First-principles data

aluminum nitride, As substitutional on Al, net spin 1 μB at charge -3 and 0 μB at charge -4; DD-r2SCAN (remark: one charge is never the lowest (negative U); an unsure charge correction; such values missed their lab check); energy released on relaxing charge state -3 from the equilibrium geometry of charge state -4 to its own: 0.89 eV; Huang–Rhys factor for lattice relaxation after the charge-state change -4 → -3, evaluated in charge state -3: 17; 1D effective phonon energy ħΩ, charge -3, -3/-4 CCD: 45 meV; energy released on relaxing charge state -4 from the equilibrium geometry of charge state -3 to its own: 0.99 eV; Huang–Rhys factor for lattice relaxation after the charge-state change -3 → -4, evaluated in charge state -4: 19; 1D effective phonon energy ħΩ, charge -4, -3/-4 CCD: 47 meV
HZO (Pc), La substitutional on Hf next to a Ga substitutional on Hf, polar orthorhombic phase, Hf and Zr in alternate (001) planes, charge -1, spin 1/2, about C1 symmetry, nucleus: O with 1 O at 2.09 Å, 1 Hf at 2.13 Å and 2 Zr at 2.15 to 2.24 Å, with the most spin; hybrid DFT (HSE06) (remark: this charge is never the stable one); ¹⁷O A-tensor eigenvalue of smallest magnitude: -0.24 MHz; oxygen-17 hyperfine interaction tensor eigenvalue with the middle absolute value: 0.71 MHz; principal component of A(¹⁷O) with the largest absolute value: -250 MHz; core contribution to the ¹⁷O Fermi contact term: 71.6 MHz
PH* → H* + P*, MoSi2(110) (tetragonal polymorph), Mo/Si-terminated; optB88-vdW//rev-vdW-DF2 (remark: the same calculation in rev-vdW-DF2 missed its lab check; the saddle is mainly another motion than the bond's breaking); barrier height from the adsorbed reactant to the transition state: 0.18 eV
a (110) superlattice of perovskite SrTiO3 and SrHfO3, 3 and 1 cation planes in turn, stress-free, space group P21, pseudocubic axes a ≤ b, single domain at 0 K and fixed strain; DFT (PBEsol) (remark: the same calculation in r2SCAN+rVV10 missed its lab check; the cell is polar, so this may be a frozen ferroelectric's response; omits the quantum motion that keeps real SrTiO3 non-polar); lowest eigenvalue of ε(0): 40.0; intermediate principal static dielectric constant: 85.3; largest principal static dielectric constant: 144
Ga-Zn-O in the amorphous phase (Ga:Zn at. ratio 1:5), O atom (bonded to 4 Zn; 3.78 Å from the defect) at interstitial H (charge +1; as a hydroxyl; nearest metals Zn at 2.4 Å, Zn at 2.6 Å, Zn at 3.1 Å, Ga at 3.1 Å and Zn at 3.1 Å); HSE06 on r2SCAN geometries (remark: such values missed their lab check; a learned potential made the glass; the sign means little, as η is near 1); electric quadrupole coupling constant C_Q of the O-17 nucleus: 1.54 MHz
hydroxylated wurtzite ZnO(0001) with a bridging OH density of 5.6 × 10¹⁴ cm⁻², surface Zn atom (bonded to 3 O, and to O of the adsorbate; 1.2 Å below the adsorbate-free surface's top heavy atom) beside the adsorbed product of the step O-H* + Ti(OiPr)4 → O-Ti(OiPr)3* + iPrOH, coverage 0.92 per nm²; PBEsol ΔSCF on r2SCAN+rVV10 geometries (remark: its lab check passed, but had no case like this; the slab has an unscreened polarization field; the slab's own field lowers the top's lines by roughly 0.2 eV against the substrate's; its calibration, in a metal, may not carry over; the product may have lower forms); binding energy E_b of the zinc 2p3/2 level with respect to the vacuum level of the surface without adsorbates (calibrated to one measured line): 1024.25 eV
Cl on O's site in amorphous Ga2O3, at an O site originally bonded to Ga at 1.86 Å, Ga at 1.86 Å, Ga at 1.89 Å; HISS (remark: a learned potential made the glass; not checked against measurements; one site in one model; one of its charges may have a lower form; may include the glass's own relaxation; includes a lasting rearrangement of the glass); (+/−) level's depth below the conduction band minimum: 0.24 eV
amorphous In-Zn oxide (In:Zn = 2:1), In atom (bonded to 5 O at 2.07 to 2.23 Å) (the higher in coupling of 2 such), defect-free, quenched sample 5; r2SCAN with semicore states (remark: such values missed their lab check, which had only other elements; a learned potential made the glass); ¹¹⁵In NMR quadrupolar coupling parameter C_Q: -233 MHz